Calculations on Fe3CoNi4 (P4/mmm) with N12 yield a DOS within ~0.2 eV of EF of 0.800 states/eV per atom, a spin polarisation near the Fermi level of -52.69 % and a largest on-site spin moment of 2.492 μ_B.
With HSE06, we obtain for PdNi3Sn3 (Cm) a DOS within ~0.2 eV of EF of 0.384 states/eV per atom.